Simulation summary

[r2SCAN] KIO2F2 (space group Pca21), Zr substituting for I, 1 in 4: net spin magnetic moment per cell = 1 μ_B, maximum site-projected spin moment = 0.293 μ_B